{"formula": "freestanding (111)-oriented Hf₀.₅Zr₀.₅O₂ thin film 6 cation layers thick, cut from the ferroelectric orthorhombic Pca2_1 phase", "case": "polar axis c, Hf and Zr in alternate planes, with 1 × (OH⁻ added on the positive face and H⁺ added on the negative face), doped with 1 Sr for Hf and 1 O vacancy per 45 Å² cell, dopants in the middle layers", "xc": "one-shot HSE06 on r²SCAN+rVV10 orbitals and geometries", "remark": "not checked against measurements; the doped film is only metastable; includes a rearrangement of a face", "solution energy relative to rock-salt SrO and monoclinic HfO₂ [eV per Sr]": 0.995}
{"formula": "a free-standing (010) film of 6 cation layers cut from polar orthorhombic (Pca21) ZrO2", "case": "polar axis c, 2×1 cell, bare, doped with 1 Sr for Zr and 1 O vacancy per 54 Å² cell, dopants in the middle layers", "xc": "one-shot HSE06 on r²SCAN+rVV10 orbitals and geometries", "remark": "not checked against measurements; includes a rearrangement of a face", "solution energy relative to rock-salt SrO and monoclinic ZrO₂ [eV per Sr]": -0.241}